formula	symmetry	case	theory	remark	Eb of interstitial P to the vacancy (no ZPE, Eb > 0 for attraction) [eV]	Eb(P–vacancy) for interstitial P (positive = bound, incl. r²SCAN ZPE) [eV]
Ni3Al	Pm-3m	P trapped at a vacancy of Al, P next to 12 Ni	PBEsol on rescaled r²SCAN geometries	not checked against measurements; run without spin, though r2SCAN would give the crystal moments	3.90	3.97